| Crystal | Theory | Electron effective mass m* [mₑ] |
|---|---|---|
| half-Heusler SnPtZr | DFT-PBE | 0.85 |